Computed values

Compound	Case	Method	Remark	Kinetic energy carried by the projectile [eV]
(0001) facet of a graphite crystal	one impact of a neutral 5 eV Ar atom, incident at 60° from the normal, on a line that passes 1.42 Å from C at the top and 1.17 Å from C at the top, slab at 0 K, at the moment of the greatest force on the projectile	r²SCAN molecular dynamics	the total energy wasn't well conserved; one trajectory, not a mean	3.67